When neutral zirconium on the aluminum site in ZrTa₂AlC₂ (P6₃/mmc, no. 194) (periodic cell with 48 atoms) is calculated with r2SCAN meta-GGA (remark: doubtful: the average over energy may be far from the value at the Fermi level itself, and can even change the other way), the N(E) within ~0.4 eV of E_F is 0.305 states/eV per atom. When indium on the gold site in BaMgAu₂Ga (I4̄m2, no. 119) (substitution level 1/10) is calculated with HSE06 hybrid DFT, the N(E) within ~0.4 eV of E_F is 0.456 states/eV per atom. When silicon on the aluminum site (5-fold site) in Y₃Ag₃Al₈ (C2/m, no. 12) (substitution level 1/16) is calculated with HSE06 hybrid DFT, the N(E) within ~0.4 eV of E_F is 0.317 states/eV per atom. When manganese on the chromium site in TaNb₂CrN₂ (P4/nmm, no. 129) (substitution level 1/8) is calculated with r2SCAN meta-GGA, the N(E) within ~0.4 eV of E_F is 0.499 states/eV per atom. When arsenic on the tin site in Pt₂SnSi₂ (P6₃/mmc, no. 194) (substitution level 1/8) is calculated with r²SCAN+SOC, the N(E) within ~0.4 eV of E_F is 0.293 states/eV per atom. We ran HSE06 hybrid DFT on TaIrAl₂ (P4/mmm, no. 123) and found that its N(E) within ~0.4 eV of E_F is 0.195 states/eV per atom. We ran r2SCAN meta-GGA on iron on the silicon site in A15 Cr₃Si (x_Fe = 25%) and found that its N(E) within ~0.4 eV of E_F is 0.695 states/eV per atom, its spin polarization P close to the Fermi level is 1.38 %, its cell spin magnetic moment is 3.78 μB and its largest on-site spin moment is 2.593 μB. When cadmium on the magnesium site (13-fold site) in anticotunnite Mg₂Si (substitution level 1/32) is calculated with r2SCAN meta-GGA, the N(E) within ~0.4 eV of E_F is 0.180 states/eV per atom. When TiCu₂Al (Fm3̄m, no. 225) is calculated with N12, the N(E) within ~0.4 eV of E_F is 0.509 states/eV per atom. We ran r²SCAN+SOC on neutral iridium on the gallium site in Sr₂Ir₂GaSi (P4mm, no. 99) (periodic cell with 24 atoms) and found that its N(E) within ~0.4 eV of E_F is 0.439 states/eV per atom. We ran DFT (PBEsol) on sulfur on the phosphorus site in W₃P (C2, no. 5) (substitution level 1/8) and found that its N(E) within ~0.4 eV of E_F is 0.601 states/eV per atom. When Nb₄W₂Mo₃ (P3̄m1, no. 164) is calculated with r²SCAN+D3(BJ)-ATM (remark: doubtful: the average over energy may be far from the value at the Fermi level itself, and can even change the other way), the N(E) within ~0.4 eV of E_F is 0.550 states/eV per atom. When a neutral calcium vacancy defect (next to 6 Ag and 12 Zn) in Ca₂Ag₅Zn₅ (Pmmm, no. 47) (periodic cell with 24 atoms) is calculated with r2SCAN meta-GGA, the N(E) within ~0.4 eV of E_F is 0.404 states/eV per atom. We ran HSE06 hybrid DFT on a neutral nitrogen vacancy defect (site 1 of 4) in Ti₄NbCN₄ (R3m, no. 160) (periodic cell with 40 atoms) and found that its N(E) within ~0.4 eV of E_F is 0.294 states/eV per atom. We ran MGGAC on lanthanum at a substitutional site (12-fold site) in W (Pm3̄n, no. 223) (x_La = 6.25%) and found that its N(E) within ~0.4 eV of E_F is 0.636 states/eV per atom. When a neutral oxygen vacancy defect (next to 1 Cu and 3 Ga) in CuInGa₄O₈ (F4̄3m, no. 216) (periodic cell with 28 atoms) is calculated with DFT (PBEsol), the N(E) within ~0.4 eV of E_F is 0.191 states/eV per atom, the cell spin magnetic moment is 0.000 μB and the largest on-site spin moment is 0.000 μB. When a neutral Ge vacancy (6-fold site) in PdNi2Ge4 (R-3m) (28-atom cell) is calculated with HSE06 hybrid DFT, the N(E) within ~0.4 eV of E_F is 0.288 states/eV per atom. We ran HSE06 hybrid DFT on magnesium on the titanium site (site 1 of 2) in Ti₄CrAlC₂ (P6̄m2, no. 187) (x_Mg = 6.25%) and found that its N(E) within ~0.4 eV of E_F is 0.355 states/eV per atom, its spin polarization P close to the Fermi level is 31.78 %, its cell spin magnetic moment is 15.39 μB and its largest on-site spin moment is 4.240 μB. When zinc on the aluminum site in Sc₃AlO (Pm3̄m, no. 221) (substitution level 1/8) is calculated with BEEF-vdW, the N(E) within ~0.4 eV of E_F is 0.653 states/eV per atom. We ran MGGAC on neutral calcium on the aluminum site in CaCuZnAl (R3m, no. 160) (periodic cell with 32 atoms) and found that its N(E) within ~0.4 eV of E_F is 0.389 states/eV per atom. We ran r²SCAN-L on Mn₂CoGe (F4̄3m, no. 216) and found that its N(E) within ~0.4 eV of E_F is 1.031 states/eV per atom, its spin polarization P close to the Fermi level is -44.60 % and its largest on-site spin moment is 3.252 μB. When ordered CdS₀.₂Te₀.₆Se₀.₂ (Cm, no. 8) is calculated with r2SCAN meta-GGA, the N(E) within ~0.4 eV of E_F is 0.214 states/eV per atom. We ran r²SCAN+SOC on nitrogen on the carbon site in La₅Pb₃C (P6₃/mcm, no. 193) (substitution level 1/4) and found that its N(E) within ~0.4 eV of E_F is 0.733 states/eV per atom. We ran r2SCAN meta-GGA on a neutral Sr vacancy in Sr2Au3Zn4Al (P-4m2) (30-atom cell) and found that its N(E) within ~0.4 eV of E_F is 0.394 states/eV per atom.